DFT results

InGaZnO4 (amorphous, quench rate = 270 K/ps), In atom (with a share of the trapped electrons; neighbours O at 2.06, 2.15 and 2.63 Å; nearest metal In at 2.83 Å; 3.51 Å from the defect) at an O vacancy holding one H (charge -1; as H on metal; the missing O was bonded to 2 In, 1 Ga and 1 Zn; nearest metals Ga at 1.8 Å, Zn at 1.9 Å, In at 2.3 Å, In at 3.5 Å and In at 3.6 Å); HSE06 ΔSCF on r2SCAN geometries (remark: not checked against measurements; a learned potential made the glass; metals trap two of the electrons, and in HSE06 such forms are almost never as stable as charge +1; includes a lasting rearrangement of the glass; without the cell's charged background, about 0.2 eV higher per unit of positive charge); In 3d XPS binding energy shift vs. the mean over In atoms in the defect-free film 0.05 eV